DFT results

Th2Au2Cd (space group P4/mbm, #127) by DFT (r2SCAN) → crystallographic density Dx 12.62 g/cm^3, E_compound − E_competing phases -21 meV atom⁻¹, cohesive energy Ec 4.58 eV atom⁻¹, density of states at the Fermi level 0.66 per eV per atom
Sr16Zn16BBi32 (space group P4/mmm, #123), treated as non-magnetic by r²SCAN+rVV10 → volume per atom 29.0 Å3/atom